single Zr atom on freestanding 1T-TiS2 monolayer with two S vacancies at nearest sites on opposite faces by HSE06+rVV10 on r2SCAN+rVV10 geometries (remark: not checked against measurements; the empty opening is metastable; at its deepest site the atom has taken the place of one Ti, which it pushed off; a lower state that displaces an atom of the sheet isn't counted) => barrier to pass through the sheet from its deepest site 1.24 eV
single Re atom on free-standing monolayer 1H-WSe2 with one Se of the top layer substituted by O by rev-vdW-DF2 on r2SCAN+rVV10 geometries (remark: not checked against measurements; leaving the opening costs more; a lower state that displaces an atom of the sheet isn't counted) => barrier to pass through the sheet from its deepest site 1.50 eV
one Ta atom on free-standing pristine monolayer 1H-WSe2, at 2% biaxial tension by HSE06+rVV10 on r2SCAN+rVV10 geometries (remark: not checked against measurements; the top is a crossing of two electronic states; assumes that the spin changes freely) => barrier to pass through the sheet from its deepest site 3.60 eV
Ti adatom on free-standing 1L 1H-MoSe2 with a MoSe6 nanopore (one Mo and all six Se bonded to it absent) by RPBE on r2SCAN+rVV10 geometries (remark: not checked against measurements; may not be converged; the empty opening is metastable; leaving the opening costs more) => barrier to pass through the sheet from its deepest site 0.57 eV